First-principles data

crystal & symmetry & case & method & remark & formation energy [eV] \\
\hline
TaSiC2 & R3m & neutral C vacancy (site 3 of 8), 48-atom cell, from the pure elements & DFT-PBEsol & - & 2.19 \\
Hf4GaN2 & P21/m & neutral V(Hf) center (3-fold site), pure-element reservoirs, 28-atom supercell & SevenNet-0 (machine-learned potential) & - & 1.94 \\
MoFeGa & P-62m & neutral V(Mo) center, pure-element reservoirs, 27-atom supercell & DFT (r2SCAN) & doubtful & 0.84 \\
MgPt2Al & I4/mmm & neutral V(Al) center, pure-element reservoirs, 32-atom supercell & PET-MAD-S 1.6 (machine-learned potential) & - & 2.06 \\
CrAg8 & I4/mmm & neutral V(Ag) center (next to 11 Ag and 1 Cr), Cr-rich limit, 27-atom supercell & mBEEF & doubtful: it includes the strain energy of another functional's geometry & 0.70 \\
Al3GaN4 & P3m1 & neutral V(N) center (site 4 of 4), pure-element reservoirs, 32-atom supercell & DFT (r2SCAN) & - & 6.54 \\
Sr8In2P & P-1 & neutral Sr vacancy (7-fold site), 33-atom cell, from the pure elements & DFT (r2SCAN) & - & 1.62 \\
CaPdCuGa & R3m & neutral Ca(Pd) center, pure-element reservoirs, 32-atom supercell & DFT (r2SCAN) & - & 1.53 \\